Calculated properties

InP (F-43m) with Si on 1.56% of the In sites (3.1×10²⁰ cm⁻³), periodic array of neutral dopants, at the undoped r2SCAN+rVV10 lattice, no spin-orbit coupling | LAK on r2SCAN geometries (remark: the same calculation in HSE06 missed its lab check; the Fermi level is uncertain; the sampled k-points may miss some valleys) | Fermi level relative to the valence band maximum 2.300 eV | blue shift of the absorption edge 0.782 eV
3C-SiC (F-43m) with As on 1.56% of the Si sites (7.6×10²⁰ cm⁻³), periodic array of neutral dopants, at the undoped r2SCAN lattice, no spin-orbit coupling | r2SCAN (remark: the same calculation in HSE06 missed its lab check) | Fermi level relative to the valence band maximum 2.126 eV | electron optical effective mass 0.346 m_e | ω$_p$ (unscreened) 1.74 eV
Ge (Fd-3m) with Bi on 1.56% of the Ge sites (6.8×10²⁰ cm⁻³), periodic array of neutral dopants, at the undoped r2SCAN lattice, no spin-orbit coupling, conduction band edge taken at L | TASK on r2SCAN geometries (remark: the same calculation in HSE06 missed its lab check; the sampled k-points may miss some valleys) | Fermi level relative to the valence band maximum 1.139 eV | blue shift of the absorption edge 0.476 eV | electron optical effective mass 0.175 m_e | ω$_p$ (unscreened) 2.32 eV
tungsten-doped R3m InGaZnO$_4$ with a dopant concentration of 1.4×10²¹ cm⁻³ (11.1% of the gallium sites), gallium and zinc occupying different crystal layers, neutral dopant superlattice, r2SCAN cell parameters of the undoped host, site symmetry m (C$_s$), SOC excluded | HSE06 on r2SCAN geometries (remark: this method missed its lab check; another form is close in energy, and other methods may prefer it) | Fermi level relative to the valence band maximum 4.258 eV | blue shift of the absorption edge 1.262 eV | electron optical effective mass 0.455 m_e | ω$_p$ (unscreened) 2.03 eV
Ta-doped InGaZnO$_4$ (R3m, 6.25% of In sites, 7.7×10²⁰ cm⁻³), ordered uncharged dopants in a crystal with separate gallium and zinc layers, r2SCAN-optimized lattice of the undoped material, spin-orbit effects ignored | r2SCAN (remark: the same calculation in HSE06 missed its lab check; the Fermi level is uncertain) | Fermi level relative to the valence band maximum 3.089 eV | blue shift of the absorption edge 1.368 eV
SnO$_2$ (P42/mnm) at a substitutional W doping level of 8.6×10²⁰/cm³ (3.12% of Sn positions), periodic dopants in the neutral charge state, lattice vectors of the r2SCAN-relaxed undoped host, spin-orbit effects omitted | TASK on r2SCAN geometries (remark: the same calculation in HSE06 missed its lab check; the Fermi level is uncertain; dopant states pin the Fermi level, so the carrier count is an estimate) | Fermi level relative to the valence band maximum 3.482 eV | blue shift of the absorption edge 0.950 eV
SiC (polytype 3C, space group F-43m, dopant As, C-site dopant occupancy 3.7%, concentration 1.8×10²¹ cm⁻³), periodic dopants in the neutral charge state, lattice vectors of the r2SCAN-relaxed undoped host, spin-orbit effects omitted | LAK on r2SCAN geometries (remark: the same calculation in HSE06 missed its lab check) | Fermi level relative to the valence band maximum 2.443 eV | electron optical effective mass 0.385 m_e | ω$_p$ (unscreened) 2.53 eV
InGaZnO4 (R3m) with Ge on 25% of the In sites (3.1×10²¹ cm⁻³), crystal with Ga and Zn in separate layers, periodic array of neutral dopants, at the undoped r2SCAN lattice, no spin-orbit coupling | r2SCAN (remark: the same calculation in HSE06 missed its lab check) | Fermi level relative to the valence band maximum 3.372 eV | blue shift of the absorption edge 1.628 eV | electron optical effective mass 0.667 m_e | ω$_p$ (unscreened) 2.52 eV
Ge-doped β-Ga$_2$O$_3$ (C2/m, 8.33% of Ga sites substituted, 3.2×10²¹ cm⁻³), periodic neutral impurity centers of C$_{1h}$ symmetry, 4 O in the first coordination shell, pristine r2SCAN lattice vectors, non-SOC calculation | TASK on r2SCAN geometries (remark: the same calculation in HSE06 missed its lab check; another form is close in energy, and other methods may prefer it; the Fermi level is uncertain) | Fermi level relative to the valence band maximum 5.396 eV | blue shift of the absorption edge 1.344 eV
ZnO (P63mc) with Zr on 1.39% of the Zn sites (5.9×10²⁰ cm⁻³), periodic array of neutral dopants, at the undoped r2SCAN lattice, no spin-orbit coupling | LAK on r2SCAN geometries (remark: the same calculation in HSE06 missed its lab check) | Fermi level relative to the valence band maximum 2.624 eV | blue shift of the absorption edge 1.299 eV | electron optical effective mass 0.473 m_e | ω$_p$ (unscreened) 1.85 eV
Si$_3$Ge (space group P-4m2) in which As replaces 6.25% of the Ge atoms (7.5×10²⁰ cm⁻³), ordered alloy, neutral dopants in a periodic supercell, undoped r2SCAN lattice parameters, without SOC | HSE06 on r2SCAN geometries (remark: this method missed its lab check; the sampled k-points may miss some valleys) | Fermi level relative to the valence band maximum 1.276 eV | electron optical effective mass 0.432 m_e | ω$_p$ (unscreened) 1.55 eV
ZnO (P63mc) with La on 6.25% of the Zn sites (2.6×10²¹ cm⁻³), periodic array of neutral dopants, at the undoped r2SCAN lattice, no spin-orbit coupling | LAK on r2SCAN geometries (remark: the same calculation in HSE06 missed its lab check; the Fermi level is uncertain) | Fermi level relative to the valence band maximum 3.159 eV | blue shift of the absorption edge 1.923 eV
SiC (polytype 3C, space group F-43m, dopant As, Si-site dopant occupancy 3.7%, concentration 1.8×10²¹ cm⁻³), periodic dopants in the neutral charge state, lattice vectors of the r2SCAN-relaxed undoped host, spin-orbit effects omitted | r2SCAN (remark: the same calculation in HSE06 missed its lab check) | Fermi level relative to the valence band maximum 2.409 eV | electron optical effective mass 0.386 m_e | ω$_p$ (unscreened) 2.53 eV
β-Ga2O3 (C2/m) with Si on 2.5% of the Ga sites (9.5×10²⁰ cm⁻³), periodic array of neutral dopants, site beside 4 O, at the undoped r2SCAN lattice, no spin-orbit coupling | TASK on r2SCAN geometries (remark: the same calculation in HSE06 missed its lab check) | Fermi level relative to the valence band maximum 4.994 eV | blue shift of the absorption edge 0.947 eV | electron optical effective mass 0.441 m_e | ω$_p$ (unscreened) 1.73 eV
InP (F-43m) with Sn on 1.56% of the In sites (3.1×10²⁰ cm⁻³), periodic array of neutral dopants, at the undoped r2SCAN+rVV10 lattice, no spin-orbit coupling | r2SCAN (remark: the same calculation in HSE06 missed its lab check; the band is ill-defined at some k-points; the Fermi level is uncertain; the sampled k-points may miss some valleys) | Fermi level relative to the valence band maximum 1.879 eV | blue shift of the absorption edge 0.876 eV
1.56 at.% Sb-substituted Ge (Fd-3m, impurity density 6.8×10²⁰ cm⁻³), non-SOC calculation, ordered array of neutral impurities, host at its undoped r2SCAN lattice constants, conduction band edge defined at L | TASK on r2SCAN geometries (remark: the same calculation in HSE06 missed its lab check; the sampled k-points may miss some valleys) | Fermi level relative to the valence band maximum 1.194 eV | blue shift of the absorption edge 0.532 eV | electron optical effective mass 0.166 m_e | ω$_p$ (unscreened) 2.38 eV
Si-doped ZnO (P63mc, 6.25% of Zn sites substituted, 2.6×10²¹ cm⁻³), periodic dopants in the neutral charge state, lattice vectors of the r2SCAN-relaxed undoped host, spin-orbit effects omitted | LAK on r2SCAN geometries (remark: the same calculation in HSE06 missed its lab check; the Fermi level is uncertain) | Fermi level relative to the valence band maximum 3.432 eV | blue shift of the absorption edge 2.313 eV
hafnium-doped R3m InGaZnO$_4$ with a dopant concentration of 3.1×10²¹ cm⁻³ (25% of the gallium sites), ordered uncharged dopants in a crystal with separate gallium and zinc layers, r2SCAN-optimized lattice of the undoped material, spin-orbit effects ignored | LAK on r2SCAN geometries (remark: the same calculation in HSE06 missed its lab check; the Fermi level is uncertain) | Fermi level relative to the valence band maximum 4.078 eV | blue shift of the absorption edge 2.105 eV
1.85 at.% Te-substituted Si (Fd-3m, impurity density 9.2×10²⁰ cm⁻³), periodic dopants in the neutral charge state, lattice vectors of the r2SCAN-relaxed undoped host, spin-orbit effects omitted | HSE06 on r2SCAN geometries (remark: this method missed its lab check) | Fermi level relative to the valence band maximum 1.419 eV | electron optical effective mass 0.392 m_e | ω$_p$ (unscreened) 2.54 eV
ZnO (P63mc) with Y on 2.78% of the Zn sites (1.2×10²¹ cm⁻³), periodic array of neutral dopants, at the undoped r2SCAN lattice, no spin-orbit coupling | LAK on r2SCAN geometries (remark: the same calculation in HSE06 missed its lab check) | Fermi level relative to the valence band maximum 2.670 eV | blue shift of the absorption edge 1.343 eV | electron optical effective mass 0.470 m_e | ω$_p$ (unscreened) 1.86 eV
silicon-doped In$_2$O$_3$ (Ia-3) with [Si_In] = 1.9×10²¹ cm⁻³ (6.25% of that sublattice), periodic supercell, dopant charge state q = 0, site next to 6 O, undoped r2SCAN cell parameters, site point group -3, SOC not included | HSE06 on r2SCAN geometries (remark: this method missed its lab check; another form is close in energy, and other methods may prefer it) | Fermi level relative to the valence band maximum 4.041 eV | blue shift of the absorption edge 1.480 eV | electron optical effective mass 0.441 m_e | ω$_p$ (unscreened) 2.44 eV
Sb-doped 4H-SiC (P6₃mc, 3.0×10²¹ cm⁻³, 6.25% of Si sites substituted), periodically repeated neutral dopants, k site coordinated by 4 C, r2SCAN lattice constants of the pristine host, site symmetry 3m, no SOC | LAK on r2SCAN geometries (remark: the same calculation in HSE06 missed its lab check; another form is close in energy, and other methods may prefer it; the Fermi level is uncertain) | Fermi level relative to the valence band maximum 3.360 eV
β-Ga2O3 (C2/m) with W on 2.5% of the Ga sites (9.5×10²⁰ cm⁻³), periodic array of neutral dopants, site beside 6 O, at the undoped r2SCAN lattice, no spin-orbit coupling | r2SCAN (remark: the same calculation in HSE06 missed its lab check; dopant states pin the Fermi level, so the carrier count is an estimate) | Fermi level relative to the valence band maximum 3.477 eV | blue shift of the absorption edge 0.511 eV
germanium-doped In$_2$O$_3$ (Ia-3) with [Ge_In] = 1.9×10²¹ cm⁻³ (6.25% of that sublattice), periodic supercell, dopant charge state q = 0, site next to 6 O, undoped r2SCAN cell parameters, site point group -3, SOC not included | LAK on r2SCAN geometries (remark: the same calculation in HSE06 missed its lab check; another form is close in energy, and other methods may prefer it) | Fermi level relative to the valence band maximum 3.442 eV | blue shift of the absorption edge 1.553 eV | electron optical effective mass 0.464 m_e | ω$_p$ (unscreened) 2.38 eV
Ge (Fd-3m) with P on 3.12% of the Ge sites (1.4×10²¹ cm⁻³), periodic array of neutral dopants, at the undoped r2SCAN lattice, no spin-orbit coupling, conduction band edge taken at L | LAK on r2SCAN geometries (remark: the same calculation in HSE06 missed its lab check; the Fermi level is uncertain; the sampled k-points may miss some valleys) | Fermi level relative to the valence band maximum 1.196 eV | blue shift of the absorption edge 0.442 eV
heavily tellurium-doped silicon (Fd-3m, 3.12% of sites substituted, 1.5×10²¹ cm⁻³), periodic dopants in the neutral charge state, lattice vectors of the r2SCAN-relaxed undoped host, spin-orbit effects omitted | TASK on r2SCAN geometries (remark: the same calculation in HSE06 missed its lab check) | Fermi level relative to the valence band maximum 1.381 eV
InP (F-43m) at 6.25% Si occupancy of the In site (1.2×10²¹ Si atoms per cm³), ordered neutral dopants, r2SCAN+rVV10 lattice parameters of the pristine host, spin-orbit coupling neglected | r2SCAN (remark: the same calculation in HSE06 missed its lab check; the sampled k-points may miss some valleys) | Fermi level relative to the valence band maximum 1.939 eV | blue shift of the absorption edge 0.957 eV | electron optical effective mass 0.317 m_e | ω$_p$ (unscreened) 2.31 eV
P-site-doped InP (F-43m) with 7.3×10²⁰ Se atoms per cm³ (3.7% of that sublattice), ordered neutral dopants, r2SCAN+rVV10 lattice parameters of the pristine host, spin-orbit coupling neglected | TASK on r2SCAN geometries (remark: the same calculation in HSE06 missed its lab check; the Fermi level is uncertain; the sampled k-points may miss some valleys) | Fermi level relative to the valence band maximum 2.554 eV | blue shift of the absorption edge 0.821 eV
ZnO:Ga (P6₃mc) with [Ga] = 5.9×10²⁰ cm⁻³ (1.39% of Zn sites), periodic dopants in the neutral charge state, lattice vectors of the r2SCAN-relaxed undoped host, spin-orbit effects omitted | r2SCAN (remark: the same calculation in HSE06 missed its lab check) | Fermi level relative to the valence band maximum 2.074 eV | blue shift of the absorption edge 0.929 eV | electron optical effective mass 0.395 m_e | ω$_p$ (unscreened) 1.43 eV
As-site-doped InAs (F-43m) with 6.6×10²⁰ Te atoms per cm³ (3.7% of that sublattice), ordered neutral dopants, r2SCAN+rVV10 lattice parameters of the pristine host, spin-orbit coupling neglected | r2SCAN (remark: the same calculation in HSE06 missed its lab check; the sampled k-points may miss some valleys) | Fermi level relative to the valence band maximum 1.486 eV | blue shift of the absorption edge 1.462 eV | electron optical effective mass 0.239 m_e | ω$_p$ (unscreened) 1.95 eV
monoclinic β-Ga$_2$O$_3$ (C2/m) with 1.67% of the O atoms replaced by H (9.5×10²⁰ cm⁻³), periodic neutral impurity centers of C$_s$ symmetry, first shell of 3 Ga with 1 in tetrahedral coordination, pristine r2SCAN lattice vectors, non-SOC calculation | TASK on r2SCAN geometries (remark: the same calculation in HSE06 missed its lab check; another form is close in energy, and other methods may prefer it; the Fermi level is uncertain) | Fermi level relative to the valence band maximum 4.923 eV | blue shift of the absorption edge 0.876 eV
F-doped ZnO (P63mc, 2.78% of O sites substituted, 1.2×10²¹ cm⁻³), periodic dopants in the neutral charge state, lattice vectors of the r2SCAN-relaxed undoped host, spin-orbit effects omitted | TASK on r2SCAN geometries (remark: the same calculation in HSE06 missed its lab check) | Fermi level relative to the valence band maximum 3.103 eV | blue shift of the absorption edge 1.177 eV | electron optical effective mass 0.464 m_e | ω$_p$ (unscreened) 1.87 eV